Calculated properties

compound & symmetry & system & observed & theory & remark & surface energy [J/m²] \\
\hline
CaGd2Al4SiO12 & I41/acd & (110) surface plane & - & r²SCAN & - & 1.84 \\
Cs3Sc8Th3S16 & R-3m & (0001) surface plane & - & GGA-PBEsol & - & 0.29 \\
LuSc2WRu4 & Fd-3m & (331) surface plane & - & r²SCAN & - & 2.39 \\
As4S4 & C2/c & (11-2) surface plane & - & r2SCAN+rVV10 & - & 0.18 \\
HfTa3Co2 & Fmm2 & (021) surface plane, no spin & - & r²SCAN & - & 2.71 \\
ordered Na1.5Li1.5Sb & P-3m1 & (10-10) surface plane & - & r2SCAN+rVV10 & - & 0.42 \\
Tc3Ge & P63/mmc & (10-10) surface plane & - & r²SCAN & - & 1.50 \\
Sr2IrTaO6 & P21/c & (11-2) surface & - & r²SCAN & - & 1.75 \\
GdY16ScGa6O36 & Cm & (31-1) surface plane & - & r²SCAN & may be polar & 1.35 \\
Ni2GaSi2 & I4/mmm & (112) surface, no spin & - & r²SCAN & - & 0.52 \\
MgCr3N4 & P21/m & (100) surface & - & r²SCAN & - & 1.25 \\
Rb3BiO & Cm & (010) surface & - & r2SCAN+rVV10 & - & 0.33 \\
Cd3(BO3)2 & R-3c & (10-14) surface & - & r²SCAN & - & 0.62 \\
Ca4La6IrPd39Al10 & Pmmm & (100) surface plane & - & r²SCAN & - & 1.30 \\
Cs2PdI4 & P4/mmm & (110) surface plane & - & r2SCAN+rVV10 & - & 0.24 \\
Sr12PdSn5O24 & P-1 & (001) surface plane & - & r²SCAN & - & 0.79 \\
LiZn3GaO5 & Pna21 & (130) surface plane & - & r²SCAN & - & 1.12 \\
Ni7RhAs7Se8S & P1 & (01-1) surface & - & r²SCAN & - & 0.48 \\
layered perovskite K2La2Ti3O10 & - & (001) surface plane & - & r2SCAN+U+rVV10 & - & 0.34 \\
RhIrCu2 & P4/nmm & (103) surface & - & r²SCAN & - & 2.17 \\
BaF2 & P-62m & (11-20) surface plane & BaF2 (Fm-3m): surface energy = 0.28 J/m² (single crystal, solid-vapour) & r²SCAN & - & 0.53 \\
Rh12Pt2As7 & R-3 & (11-20) surface plane & - & r²SCAN & - & 1.65 \\
Ag3AlSb2S6 & R-3 & (10-11) surface plane & - & r2SCAN+rVV10 & - & 0.41 \\
Li2Hf3N4 & P63/mmc & (0001) surface plane & - & r²SCAN & - & 0.42 \\
ZrNF & R-3m & (0001) surface plane & - & r2SCAN+rVV10 & - & 0.66 \\
ordered Rb0.5K0.5Sn & I41/acd & (112) surface plane & - & r2SCAN+rVV10 & may be polar & 0.34 \\
Ruddlesden–Popper BaLa2In2O7 & - & (111) surface plane & - & r²SCAN & - & 1.07 \\
ordered IrTe0.5S1.5 & Pnma & (201) surface plane & - & r2SCAN+rVV10 & may be polar & 1.03 \\
Ca5Zn12GaSb12 & P-31m & (11-21) surface plane & - & r²SCAN & - & 0.49 \\
Ag2VO3(OH) & P21 & (110) surface & - & r2SCAN+rVV10 & - & 0.57 \\
Hf3SiO8 & P-43m & (310) surface plane & - & r2SCAN+rVV10 & - & 1.93 \\
Ta4PtZn2 & P6222 & (10-11) surface plane & - & r²SCAN & - & 2.48 \\